Simulation summary

Ga2AlLi3O6 in P-31m was studied in MS-PBEl, where its calculated energy band gap equals 4.77 eV.